Calculated properties

Compound; Symmetry; System; Theory; net magnetization [Bohr magnetons per atom]
MnPd2Pb; Fm-3m; lattice fixed to that of MnPd2Sn; optB86b-vdW; 1.0
HfW2TiO8; Imm2; lattice fixed to that of HfZr2TiO8; TASK; 0.2
Ca2NiN2; I4/mmm; -; HSE; 0.0
CuF2; Cmce; -; HSE06+D3(BJ); 0.3